First-principles data

At the HSE06 level, hafnium dioxide (HfO2) [P4_2/mnm] (on the lattice of TiO2) shows a theoretical bandgap energy of 5.8 eV. When unstrained HfO2 (monoclinic, P21/c) is measured, the band gap is 5.7 eV.
At the rVV10 level, an ultrathin sheet of GeSSb2Te3 (+1.6% uniaxial strain along a shortest lattice vector) (remark: doubtful) shows an electron affinity χ of 4.4 eV.
At the PET-OMat-S (machine-learned potential) level, WTiO4 [Cmmm] (remark: doubtful: it relaxed to a cell whose proportions differ from the given one's by over 8%) shows a lowest zone-center optical phonon frequency (negative if imaginary) of -277.0 cm-1.
According to r²SCAN+rVV10, alpha-boron suboxide (+1.6% uniaxial strain along [1-100], other dimensions held) has a theoretical bandgap energy of 2.0 eV.